A-lanthanum oxide, O self-interstitial, charge -1, spin 1/2, about C2h symmetry, nucleus: La with 8 O at 2.39 to 2.83 Å, 2.69 Å from the atom with the most spin, mean of 2 alike; r2SCAN on HSE06 geometries (remark: this charge is never the stable one; the isotropic part lacks core polarization); ¹³⁹La isotropic hyperfine coupling constant: -15.8 MHz; lanthanum-139 axial hyperfine parameter b (with A∥ = a + 2b): 2.87 MHz
HZO (HfZrO₄) (Pc, No. 7), substitutional La on the Zr site, polar orthorhombic phase, Hf and Zr in alternate (001) planes, charge +2, spin 3/2, about C1 symmetry, nucleus: La with 8 O at 2.29 to 2.91 Å, part of the defect, 4.7 Å from the atom with the most spin; PBEsol on HSE06 geometries (remark: a lower, rearranged state exists; the ground state is unsure; the defect's images may have set the spin's place; the isotropic part lacks core polarization); ¹³⁹La isotropic hyperfine coupling constant: 26.7 MHz; lanthanum-139 axial hyperfine parameter b (with A∥ = a + 2b): 14.9 MHz